Lu2GaAlO6 (#8) was studied in DFT-r2SCAN, where its average electron effective mass equals 0.38 mₑ.